Computed values

BeYTlF6 (space group No. 11) by r²SCAN => absolute value of the nuclear quadrupole coupling constant of beryllium 0.089 MHz, highest nuclear quadrupole resonance frequency of beryllium 0.049 MHz
Zr2GaSb3 (space group P-4m2) by r²SCAN => absolute value of the nuclear quadrupole coupling constant of gallium 45.0 MHz, highest nuclear quadrupole resonance frequency of gallium 22.5 MHz
Ga6RuSr (space group No. 123) by r²SCAN => absolute value of the nuclear quadrupole coupling constant of ruthenium 12.7 MHz, highest nuclear quadrupole resonance frequency of ruthenium 3.80 MHz
NiCoLa2 (space group No. 160) by r2SCAN+rVV10 => absolute value of the nuclear quadrupole coupling constant of nickel 4.27 MHz, highest nuclear quadrupole resonance frequency of nickel 2.13 MHz
SbI2Cl (space group No. 44) by r2SCAN+rVV10 => absolute value of the nuclear quadrupole coupling constant of iodine 703 MHz, highest nuclear quadrupole resonance frequency of iodine 211 MHz, electric field gradient V_zz at Cl 22.7 ×10²¹ V/m², asymmetry parameter of the electric field gradient at Cl 0.01, absolute value of the nuclear quadrupole coupling constant of chlorine 44.9 MHz, highest nuclear quadrupole resonance frequency of chlorine 22.4 MHz
ZnAuTa (space group No. 129) by r²SCAN => absolute value of the nuclear quadrupole coupling constant of zinc 3.68 MHz, highest nuclear quadrupole resonance frequency of zinc 1.10 MHz
Ga2ZnMg4 (space group No. 63) by r²SCAN => absolute value of the nuclear quadrupole coupling constant of gallium 3.44 MHz, highest nuclear quadrupole resonance frequency of gallium 1.73 MHz
IrSr2BaO5 (space group No. 71) by r²SCAN => absolute value of the nuclear quadrupole coupling constant of strontium 28.6 MHz, highest nuclear quadrupole resonance frequency of strontium 4.61 MHz
BaB2Se4 (space group No. 66) by r2SCAN+rVV10 => absolute value of the nuclear quadrupole coupling constant of boron 0.111 MHz, highest nuclear quadrupole resonance frequency of boron 0.056 MHz
Pd3ZnSb (space group P21/m) by r²SCAN => absolute value of the nuclear quadrupole coupling constant of antimony 136 MHz, highest nuclear quadrupole resonance frequency of antimony 37.9 MHz
AuInI4 (space group I-4) by r2SCAN+rVV10 => absolute value of the nuclear quadrupole coupling constant of iodine 810 MHz, highest nuclear quadrupole resonance frequency of iodine 216 MHz
MnNdGe (space group No. 129) by r²SCAN => absolute value of the nuclear quadrupole coupling constant of germanium 9.07 MHz, highest nuclear quadrupole resonance frequency of germanium 1.51 MHz
NiZrMg14 (space group No. 187) by r²SCAN => absolute value of the nuclear quadrupole coupling constant of nickel 2.96 MHz, highest nuclear quadrupole resonance frequency of nickel 1.48 MHz
La2Co4GaAl (space group P-3m1) by r²SCAN => absolute value of the nuclear quadrupole coupling constant of gallium 50.7 MHz, highest nuclear quadrupole resonance frequency of gallium 25.3 MHz, electric field gradient V_zz at Al 4.48 ×10²¹ V/m², asymmetry parameter of the electric field gradient at Al 0.00, absolute value of the nuclear quadrupole coupling constant of aluminum 15.9 MHz, highest nuclear quadrupole resonance frequency of aluminum 4.76 MHz
NbZrN2 (space group No. 57) by r²SCAN => absolute value of the nuclear quadrupole coupling constant of niobium 12.9 MHz, highest nuclear quadrupole resonance frequency of niobium 2.11 MHz
C28H24Cl2CuN16O8 (space group No. 2) by r2SCAN+rVV10 => absolute value of the nuclear quadrupole coupling constant of chlorine 1.47 MHz, highest nuclear quadrupole resonance frequency of chlorine 0.768 MHz